First-principles data

1. Mg2CdSeS2 [Cmc21], interstitial Ag: r2SCAN+rVV10, against HSE06's band edges donor depth below Ec 0.47 eV, deepest defect transition level, from the nearer of the VBM and CBM 0.47 eV
2. Cd1 Te2 Zn1 [I4̄2d, no. 122], Agᵢ center: a hydrogen-like model (on r2SCAN+rVV10's band mass) (remark: a hydrogen-like estimate) donor depth below Ec 0.01 eV, deepest defect transition level, from the nearer of the VBM and CBM 0.01 eV
3. chalcopyrite CuBSe₂, Pb_Se center: r2SCAN, against HSE06's band edges donor depth below Ec 1.67 eV, acceptor charge transition level referenced to the VBM 1.52 eV, deepest defect transition level, from the nearer of the VBM and CBM 0.87 eV
4. N11 Si6 Y3 [P4bm, no. 100], Agᵢ center: r2SCAN, against HSE06's band edges donor depth below Ec 0.84 eV, acceptor charge transition level referenced to the VBM 3.58 eV, deepest defect transition level, from the nearer of the VBM and CBM 0.84 eV